Q: What does UppASD on a fit to orders in HSE06 give for BaFe2S4 [Fddd]?
A: The AFM transition temperature T_N (as used in spin dynamics) is 1006 K and the maximum spin-wave frequency at 300 K is 39.5 THz.

Q: What does UppASD on a fit to orders in HSE06 give for Ca1 Fe1 La1 O4 [P4/nmm, no. 129]?
A: The AFM transition temperature T_N (as used in spin dynamics) is 476 K, the maximum spin-wave frequency at 300 K is 18.2 THz and the spectral width of the highest-frequency magnon peak at 300 K is 2.0 THz.

Q: What does UppASD on a fit to orders in HSE06 give for FeOsO4 [P-421m]?
A: The AFM transition temperature T_N (as used in spin dynamics) is 879 K, the maximum spin-wave frequency at 300 K is 41.1 THz and the spectral width of the highest-frequency magnon peak at 300 K is 1.9 THz.

Task: estimate the UppASD on a fit to orders in HSE06 result for Fe2 O5 Sr3 [Cmmm, no. 65].
Answer: AFM transition temperature T_N (as used in spin dynamics) 306 K and spectral width of the highest-frequency magnon peak at 300 K 2.5 THz

Q: What does UppASD on a fit to orders in HSE06 give for CoF3 [Pnma]?
A: The AFM transition temperature T_N (as used in spin dynamics) is 529 K, the maximum spin-wave frequency at 300 K is 13.1 THz and the spectral width of the highest-frequency magnon peak at 300 K is 1.6 THz.